DFT results

* InAl7N8 [Cm], interstitial W atom (W_i), an ordered alloy, with the pure elements as reservoirs: r²SCAN with HSE06 band edges (remark: a lower state may be missing; not checked against measurements) defect formation energy E^f for a mid-gap Fermi level 8.29 eV, preferred defect charge q with the electron chemical potential at mid-gap 2 e